Task: estimate the BEEF-vdW result for a neutral Rh antisite on the Ga site (Rh_{Ga}) in Sc2Rh4ZnGa [P4/mmm, #123] (supercell of 32 atoms).
Answer: DOS within ~0.4 eV of EF 0.536 states/eV per atom

Q: What does PBEsol+DMFT give for Na substituting for Sr in Sr2NiTaO6 [I4/m] (1 in 8)?
A: The largest paramagnetic-state d-shell local moment at long times is 0.614 μ_B and the instantaneous d-shell moment (maximum over sites) is 1.306 μ_B.